First-principles data

revTPSS predicts that orthorhombic Cs<sub>2</sub>KMoBr<sub>3</sub>Cl<sub>3</sub> in Fmm2 (remark: doubtful: it includes the strain energy of another functional's geometry) has a formation energy referenced to the Fm-3m phases of Cs<sub>2</sub>KMoBr<sub>6</sub> and Cs<sub>2</sub>KMoCl<sub>6</sub> of 73.24 meV per atom.